DFT results

With PET-MAD-S 1.6 (machine-learned potential), we obtain for antifluorite lithium telluride an isotropic average of the lattice thermal conductivity tensor at 300 K of 8.734 W/(m·K) and an isotopically pure lattice thermal conductivity κ_pure at 300 K, averaged over x, y and z of 9.516 W/(m·K).